Computed values

[r2SCAN on HSE06 geometries] monoclinic hafnium(IV) oxide in P21/c, Nb–O complex (Nb_Hf–O_i), charge 0, spin 1/2, about C1 symmetry, nucleus: Nb with 7 O at 1.93 to 2.33 Å, part of the defect, 3.66 Å from the atom with the most spin (remark: transition-metal guests' couplings missed their lab check; this charge is never the stable one; in a test radical the isotropic part was over 25% off the all-electron value): isotropic hyperfine parameter a(⁹³Nb) = 0.30 MHz, anisotropic hyperfine constant b of ⁹³Nb (A∥ = a + 2b) = 0.38 MHz
[r2SCAN on HSE06 geometries] 4H-carborundum, substitutional Nb on the Si site (NbSi), 4H polytype, charge 0, spin 1/2, on the quasi-cubic site of Si, about C1 symmetry, nucleus: Nb with 4 C at 2.02 to 2.12 Å, part of the defect and with the most spin (remark: transition-metal guests' couplings missed their lab check; not fully relaxed; much of the isotropic part may be the PAW potential's error; the PAW potential put a test molecule's isotropic part far off; the orbital term is left out, and may be large; in a test radical the isotropic part was over 25% off the all-electron value): isotropic hyperfine parameter a(⁹³Nb) = -160 MHz